DFT results

Calculations on the adsorbed product of the step O-H* + HfCl4 → O-HfCl3* + HCl on α-quartz SiO2(0001) surface at a geminal hydroxyl coverage of 9.7 nm⁻² (coverage 0.70 per nm²) with r²SCAN on r²SCAN+rVV10 geometries (remark: the product may have lower forms) yield a shift of the vacuum level by the adsorbate (relative to the adsorbate-free surface) of 0.33 eV. Calculations on intact adsorbed GaMe3 on pristine monoclinic HfO2(-111) (coverage 0.76 per nm²) with r²SCAN on r²SCAN+rVV10 geometries yield a shift of the vacuum level by the adsorbate (relative to the adsorbate-free surface) of 0.09 eV.